First-principles data

When AlHI2 on the mixed aluminum/scandium-terminated Al3Sc (111) surface is calculated with rev-vdW-DF2 (remark: some starts fell apart, so it may be short-lived), the shortest Al(adsorbate)–Al(surface) bond length is 2.65 angstrom, the nearest surface Sc distance from adsorbate Al is 3.08 angstrom, the nearest surface Sc distance from adsorbate I is 3.00 angstrom, the nearest surface Al distance from adsorbate I is 3.21 angstrom, the internal Al-H bond length of the adsorbate is 1.59 angstrom and the longest Al-I bond length in the adsorbate is 2.83 angstrom.
When atomic Al adsorbed on Al-terminated Al3Ta(110) is calculated with rev-vdW-DF2, the shortest Al(adsorbate)–Al(surface) bond length is 2.67 angstrom.
When Al(CH3CH(CH2)CH3)3 adsorbed on Al-terminated θ-CuAl2(001) precovered with 1.6 CH3CH(CH2)CH3 per nm² (in-plane cell area 1.83 nm²) is calculated with rev-vdW-DF2 (remark: the layer rearranges into a lower form than its reference; an adsorbed state may be short-lived; it may split as it lands), the shortest Al(adsorbate)–Al(surface) bond length is 2.71 angstrom, the nearest surface Al distance from adsorbate C is 2.21 angstrom, the longest Al-C bond length in the adsorbate is 2.28 angstrom and the longest carbon-carbon bond length in the adsorbate is 1.55 angstrom.